When the gas-phase ion-pair formation e⁻ + RhCp(NMe3) → RhCp⁻ + NMe3⁺ + e⁻ is calculated with ωB97M-V//ωB97X-D3(BJ) (remark: not checked against measurements), the thermochemical onset at 0 K is 8.32 eV. When Si3Ge in the P-4m2 structure with 4.17% Ga occupancy of the Si sublattice (1.5×10²¹ cm⁻³) (ordered alloy, periodic array of neutral dopants, site beside 2 Si and 2 Ge, at the undoped r2SCAN lattice, site symmetry mm2, no spin-orbit coupling) is calculated with TASK on r²SCAN geometries (remark: not checked against measurements; another form is close in energy, and other methods may prefer it), the penetration of the Fermi level into the valence band of the impurity-free host with as many holes in a uniform negative background is 0.478 eV. When the elementary step *Ni(tmeda)Cl2 + *AlH2 → *Ni(tmeda)Cl + *AlH2Cl on NiAl(110) (Al/Ni-terminated) (tmeda: tetramethylethylenediamine) is calculated with harmonic transition-state theory on r²SCAN+rVV10//rev-vdW-DF2 (remark: the same calculation in rev-vdW-DF2 missed its lab check on barriers; the saddle is only one stage's, and another may be higher; DFT didn't follow the whole path), the log10 of the forward reaction rate per site in s⁻¹ at unit coverages and 200 °C is 9.1, the log10 of the forward reaction rate per site in s⁻¹ at unit coverages and 300 °C is 9.7, the log10 of the forward reaction rate per site in s⁻¹ at unit coverages and 400 °C is 10.1 and the 300 °C reverse rate constant per site at unit coverages, log10(k/s⁻¹) is 0.4. When randomly placed interstitial N atoms in CuAl2 in I4/mcm (6.2 per 100 lattice sites) is calculated with r²SCAN on PBEsol geometries, the density of states at the Fermi level is 0.27 states/(eV atom).